First-principles data

According to optB88-vdW on rev-vdW-DF2 geometries, an ordered monolayer of the sulfonic acid C4H10O3S (R-SO3H → RSO3* + ½ H2, R = butyl) on clean Ni(111) (grafting density 3.85 molecules/nm², 1 per simulation cell) (remark: not checked against measurements; uncertain by about 0.2 μB) has a coating-induced spin moment change of the ferromagnetic slab of 0.2 μB per molecule.
At the optB88-vdW on rev-vdW-DF2 geometries level, an ordered monolayer of the thiol C12H10S (R-SH → RS* + ½ H2, R = biphenyl-4-yl) on clean Co(0001) (grafting density 3.17 molecules/nm², 1 per simulation cell) (remark: not checked against measurements; uncertain by about 0.2 μB) shows a coating-induced spin moment change of the ferromagnetic slab of -0.9 μB per molecule.